monoclinic Mg₄TaPN₆ (Cm) was studied in GGA-PBEsol, where its calculated bandgap energy equals 2.6 eV.
orthorhombic Ti-Mo-Sn compound Ti₂MoSn (Ama2) was studied in AM05, where its calculated bandgap energy equals 0.0 eV.
ScAlN2 (P3m1) was studied in evGW0@r2SCAN, where its calculated bandgap energy equals 4.5 eV.
MgAl2Se4 (I-42m) was studied in HSE06 hybrid DFT, where its calculated bandgap energy equals 3.1 eV.
Within HSE06 hybrid DFT, orthorhombic zinc bismuth indium sulfide (ZnBiInS₄) (Imma) is found to have a calculated bandgap energy of 1.3 eV.
Within HSE06 hybrid DFT, Ti2ZrC (C2/m) is found to have a calculated bandgap energy of 0.0 eV.
Within r2SCAN meta-GGA, Fe2Al3Ga (C2) is found to have a calculated bandgap energy of 0.3 eV.
BaCO3 (R32) (on the lattice of SrCO3) was studied in MS-PBEl, where its calculated bandgap energy equals 5.4 eV.
Within DD-RSH-CAM, hexagonal cesium sodium telluride (CsNaTe) (P-6m2) is found to have a calculated bandgap energy of 3.1 eV.
hexagonal Ta₄ZnGeC₂ (P-6m2) was studied in DFT-LDA, where its calculated bandgap energy equals 0.0 eV.
Within HISS, tetragonal Pd-Rh-In compound PdRhIn₂ (P4/mmm) is found to have a calculated bandgap energy of 0.0 eV.
Within HSEsol, cubic perovskite LaFeO₃ (remark: doubtful) is found to have a calculated bandgap energy of 0.9 eV.